Computed values

1. Nb replacing Hf near the interface of an amorphous HfO2 layer on amorphous SiO2, 0.2 Å into the amorphous HfO2 from interface 2, at a site bonded to 7 O: HSE (remark: one site in one model; includes a wider rearrangement of the stack; not converged with the cell's size; this method missed its lab check) (-1/-3) charge transition level above the VBM of amorphous HfO2 4.42 eV, CTL (-1/-3) depth below the a-HfO2 CBM 1.14 eV, (-1/-3) charge transition level above the VBM of amorphous SiO2 4.88 eV, CTL (-1/-3) depth below the a-SiO2 CBM 2.59 eV